DFT results

Task: estimate the ωB97M-V with measured sublimation enthalpies and rev-vdW-DF2's formation energy of the solid result for the reaction Ir(CH2CHCH2)3(g) + AlI3(g) + 3/2 H2(g) → IrAl(s) + 3 CH3CHCH2(g) + 3/2 I2(g) (remark: this method missed its lab check).
Answer: ΔH(298 K) of reaction -0.85 eV

Task: estimate the r2SCAN ΔSCF result for an In atom (with a share of the trapped electrons; neighbours O at 2.20, 2.21, 2.33, 2.37 and 2.39 Å; nearest metal In at 3.18 Å; 2.86 Å from the defect) at interstitial H (charge -1; as a hydroxyl; nearest metals Zn at 2.5 Å, In at 2.7 Å, In at 2.7 Å, In at 2.9 Å and Ga at 3.1 Å) in amorphous In-Ga-Zn oxide (In:Ga:Zn = 4:2:3) (remark: not checked against measurements; a learned potential made the glass; it may ionize in a larger cell; metals trap two of the electrons, and in HSE06 such forms are almost never as stable as charge +1; without the cell's charged background, about 0.2 eV higher per unit of positive charge).
Answer: In 3d core-level shift (CLS) from the mean In binding energy in the pristine film -0.14 eV

Task: estimate the PBEsol ΔSCF on r2SCAN+rVV10 geometries result for a Ru atom (in C8H8O2Ru; bonded to 6 C, and to N of the surface) of the adsorbed product of the step Ru(chd)(CO)3 → Ru(chd)(CO)2* + CO (chd = 1,3-cyclohexadiene) on (0001) surface of β-Si₃N₄ with NH₂ and NH coverages of 6.0 and 6.0 nm⁻² (adsorbed at an areal density of 0.67/nm²) (remark: its lab check passed, but had no case like this; its calibration, in a metal, may not carry over; the product may have lower forms; less sure for a transition metal in a compound).
Answer: Ru 3d5/2 binding energy (referenced to the vacuum level of the adsorbate-free surface, calibrated to one measured line) 284.81 eV

Task: estimate the ωB97X-D3(BJ) result for gaseous SiH3(hmds)⁺ (doublet, cation of: (bis(trimethylsilyl)amino)silane).
Answer: Si–H interatomic distance (central atom to ligand) 1.477 Å, Si–N interatomic distance (central atom to ligand) 1.799 Å, smallest H-Si-H angle (at the central atom) 112 degrees, largest H-Si-H angle (at the central atom) 113 degrees, smallest H-Si-N angle (at the central atom) 105 degrees and largest H-Si-N angle (at the central atom) 109 degrees

Q: What does rev-vdW-DF2 give for the reaction Al(N(CH3)2)3* → Al(N(CH3)2)2* + N(CH3)2* on Al/Rh-terminated RhAl(110) precovered with 12.4 F per nm² (A = 1.77 nm²) (remark: this method missed its lab check on clean surfaces' barriers; the layer has a lower arrangement that the search missed; the surface itself rearranges; the layer rearranges into a lower form than its reference; may include a further rebuilding of the surface; it binds differently on the clean surface)?
A: The change in transition-state energy from the clean surface, with both energies relative to the gas is -0.27 eV.

Task: estimate the ωB97M-V//ωB97X-D3(BJ) result for the dissociative attachment of a free electron to HfCl₃(NH₃) (gas phase, products HfCl₂(NH₃)⁻ and Cl) (remark: not checked against measurements).
Answer: thermochemical threshold at 0 K 4.73 eV

Q: What does rev-vdW-DF2 give for an ordered monolayer of the phosphonic acid C12H27O3P (R-PO(OH)2 → RPO3* + H2, R = dodecyl) on adsorbate-free Mo(110) surface (coverage 4.77 molecules nm⁻², 1 per surface cell) (remark: this kind of calculation missed its lab check; such tilts were far too large)?
A: The chain tilt with respect to the substrate normal is 34 deg.

Q: What does DFT-LDA give for polar orthorhombic (Pca21) Hf0.5Zr0.5O2 with Gd on 3.12% of the cation sites, Ga on 3.12% of the cation sites and compensating vacancies on 1.56% of the O sites (stress-free, one quasi-random Hf15Zr15GdGaO63 cell)?
A: The ε_r^S (static, mean) is 24.1, the ε_11^S (static, a = long axis) is 20.6, the static dielectric constant along b at fixed strain is 25.3 and the ε_c at fixed strain (static, polar axis) is 26.5.

Q: What does transition-state theory on r2SCAN+rVV10 give for the reaction [C2H5O]* + Ru(PhEt)(Et-chd) → [C2H5O]Ru(PhEt)* + Et-chd (Ru(PhEt)(Et-chd) = (1-ethyl-1,4-cyclohexadiene)(ethylbenzene)ruthenium) at a full inhibitor layer of ethanol (bound by EtOH → C2H5O* + ½ H2; 6.7 per nm²) on bare (100) face of TiN (lateral cell area 1.78 nm², under 10 Pa of gas) (remark: not checked against measurements; from a constrained structure, not a true saddle; its electronic state is in doubt; with estimated vibrations)?
A: The Arrhenius activation energy of the reaction from the adsorbed state at 250 °C is 5.85 eV, the log10 of the pre-exponential factor for the reaction from the adsorbed state in s⁻¹ at 250 °C is 13.9 and the log10 of the first-order rate constant for reaction of the adsorbed species, in s⁻¹, at 250 °C is -42.4.

Q: What does PBE0-D3(BJ)//ωB97X-D3(BJ) give for the gas-phase ion-pair formation e⁻ + CH2BrI → CH2Br⁺ + I⁻ + e⁻ (remark: not checked against measurements)?
A: The thermochemical threshold at 0 K is 7.86 eV.

Q: What does HSE06 ΔSCF on r2SCAN geometries give for Ag on In's site in bixbyite In2O3 (space group Ia-3) (charge 0, on the In site with 6 O at 2.13 to 2.23 Å, atom: O with 1 Ag at 2.00 Å and 3 In at 2.22 to 2.25 Å, 2.0 Å from the defect) (remark: such values missed their lab check)?
A: The ΔBE(O 1s) vs. defect-free bulk is 0.30 eV.

Q: What does r2SCAN+rVV10//rev-vdW-DF2 give for CoCp(CO)2 adsorbed on Al/Co-terminated CoAl(110) (remark: the same calculation in rev-vdW-DF2 missed its lab check; the program warned about an electronic state; the slab's lower magnetic state isn't used)?
A: The E_ad (negative = bound) is -3.22 eV and the formation energy taking Co(s), CH₄(g), H₂O(g) and H₂(g) as the reference states is 8.00 eV.

Q: What does optB88-vdW//rev-vdW-DF2 give for cyclo-C(CH₃)CH₂CH₂CH₂CH_ads at the Ir(111) surface (remark: the same calculation in rev-vdW-DF2 missed its lab check)?
A: The E_ad (negative = bound) is -1.41 eV and the formation energy referenced to gas-phase CH₄ and H₂ is 3.83 eV.

Q: What does PBE0-D3(BJ)//ωB97X-D3(BJ) give for the gas-phase ion-pair dissociation e⁻ + HfCl₂(OH)₂ → HfCl(OH)₂⁺ + Cl⁻ + e⁻ (remark: not checked against measurements)?
A: The thermochemical threshold at 0 K is 8.62 eV.

Q: What does scalar-relativistic r2SCAN give for an isolated neutral Ge–Hf atom pair (in the lowest electronic state located)?
A: The energy gap between the two lowest electronic configurations found at 0.35 Å is 0.35 eV, the energy gap between the two lowest electronic configurations found at 0.6 Å is 0.08 eV, the energy gap between the two lowest electronic configurations found at 0.7 Å is 0.04 eV, the energy gap between the two lowest electronic configurations found at 0.8 Å is 0.81 eV, the energy gap between the two lowest electronic configurations found at 0.9 Å is 0.74 eV and the energy gap between the two lowest electronic configurations found at 1 Å is 0.39 eV.

Task: estimate the scalar-relativistic PBE0 result for an isolated neutral O–S atom pair (lowest state found, head-on (180° c.m. scattering), c.m. energies) (remark: not checked against measurements).
Answer: distance of closest approach r_0 at E = 1000 eV 0.330 Å and distance of closest approach r_0 at E = 3000 eV 0.1996 Å